First-principles data

Task: estimate the GGA-PBE result for YInScAlN4 [P2/m, No. 10].
Answer: G_Hill 99.59 GPa, Young's modulus (Voigt–Reuss–Hill average) 252.8 GPa, maximum zone-centre vibrational frequency of the computational cell 609.1 cm-1, Hill-averaged Poisson ratio 0.269, polycrystalline longitudinal sound velocity 7.385 km s⁻¹ and polycrystalline transverse sound velocity 4.150 km s⁻¹

Task: estimate the GGA-PBEsol result for the (001) face of LiScTe4 [P2_1/c, No. 14] (13.9 Å thick film).
Answer: average nearest-neighbor distance 2.802 Å, distance between the top and bottom atomic planes of the slab 12.15 Å and separation of the closest pair of atoms 2.769 Å

Task: estimate the SCAN result for a lead-for-lithium substitution in LiAgF2 [I-42d, No. 122] (1/8 substitution) (remark: doubtful: it includes the strain energy of another functional's geometry).
Answer: energy of substitution 3.18 eV

Task: estimate the GGA-PBE result for a slab model of the (001) surface of nickel monosulfide (ca. 14 Å thick).
Answer: electronic DOS in a window of about ±0.2 eV centered on the Fermi energy 0.789 states/eV per atom

Task: estimate the r²SCAN result for the (001) face of ordered TiGe0.5Si1.5 [P2/c, No. 13] (8.6 Å thick film).
Answer: WF 3.82 eV

Task: estimate the DFT-LDA result for a 2D form of VSeTe [P-3m1, No. 164] (2 monolayers) (remark: doubtful: it includes the strain energy of another functional's geometry).
Answer: cleavage energy Ecl 0.22 J/m2

Task: estimate the r²SCAN result for the (010) face of Zr2Ti2CrN5 [Immm, No. 71] (4.4 Å thick film).
Answer: magnetic moment per atom 0.27 μ_B/atom

Task: estimate the HSE06@PBE result for the (001) face of rock salt yttrium mononitride [Fm-3m, No. 225] (7.3 Å thick film).
Answer: calculated E_gap 1.44 eV
Measurements on bulk YN (Fm-3m) find a band gap of 1.5 eV.

Task: estimate the GGA-PBEsol result for the (110) face of HfSnS4 [Imma, No. 74] (5.1 Å thick film).
Answer: CBM depth below vacuum 4.91 eV

Task: estimate the MS2 result for the (010) face of calcium orthoplumbate [Pbam, No. 55] (4.9 Å thick film) (remark: doubtful: it includes the strain energy of another functional's geometry).
Answer: E_surf 1.20 J/m2

Q: What does PBE+D3(BJ) give for ordered MoS1.25Te0.75 [Pm, No. 6] (remark: doubtful: the gap is so narrow that the bands may be inverted)?
A: The hole effective mass mh* harmonically averaged over directions is 0.876 mₑ.

Task: estimate the GGA-PBEsol result for the (100) face of In3PAsSb [Imm2, No. 44] (6.5 Å thick film).
Answer: E_surf 0.57 J/m2

Task: estimate the GGA-PBEsol result for an aluminum-for-silicon substitution in NbSiC2 [P6_3mc, No. 186] (1/8 substitution).
Answer: electronic DOS in a window of about ±0.4 eV centered on the Fermi energy 0.376 states/eV per atom

Q: What does r²SCAN give for the (100) face of GaAl2As3 [Imm2, No. 44] (12.1 Å thick film)?
A: The E_surf is 0.82 J/m2.

Q: What does PBE0@PBE give for the (001) surface of GeSi3 [P2/m] (13.4 Å film, hydrogen-capped)?
A: The calculated E_gap is 1.97 eV.

Q: What does GGA-PBEsol give for a selenium-for-phosphorus substitution (next to 3 Ga and 1 In) in InGa2P2As [P3m1, No. 156] (1/8 substitution) (remark: doubtful)?
A: The energy of substitution is 0.23 eV.

Task: estimate the GGA-PBEsol result for CaPbZrTiO6 [Pm] (remark: doubtful: the cell and its end members may not have kept one structure).
Answer: ΔE_mix vs. Pmm2 CaPbTi2O6 and Pmm2 CaPbZr2O6 7.526 meV atom⁻¹

Q: What does GGA-PBE give for the (100) face of ordered W0.5Mo0.5 [Cmmm, No. 65] (9.4 Å thick film) (remark: doubtful: it includes the strain energy of another functional's geometry)?
A: The E_surf is 3.65 J/m2.

Q: What does GGA-PBE give for the (11-20) surface of InGaAl3As5 [R3m] (6.2 Å film)?
A: The average nearest-neighbor distance is 2.487 Å, the distance between the top and bottom atomic planes of the slab is 4.933 Å and the separation of the closest pair of atoms is 2.447 Å.

Task: estimate the GGA-PBEsol result for FeVSi2 [P21].
Answer: electronic DOS in a window of about ±0.2 eV centered on the Fermi energy 0.826 states/eV per atom

Q: What does PBE+D3(BJ) give for InSbTe3 [C2/m]?
A: The average layer spacing d_avg is 9.851 Å.

Q: What does GGA-PBE give for the (100) face of zirconium cobalt hydride [Cmcm, No. 63] (7.1 Å thick film)?
A: The electronic DOS in a window of about ±0.2 eV centered on the Fermi energy is 0.432 states/eV per atom, the degree of spin polarisation around EF is 26.35 % and the largest single-site spin moment (m_max) is 0.758 μ_B.

Task: estimate the GGA-PBE result for the (100) face of SrCaTi2O6 [I-42m, No. 121] (8.2 Å thick film).
Answer: CBM depth below vacuum 3.64 eV

Task: estimate the r²SCAN result for an antimony-for-cobalt substitution in CCoTS [I-42m, No. 121] (1/4 substitution).
Answer: cell length a 5.457 Å, c-axis lattice parameter 10.83 Å, mean dopant–neighbour distance over the 4 closest atoms 2.649 Å and relative change in volume per atom 4.164 %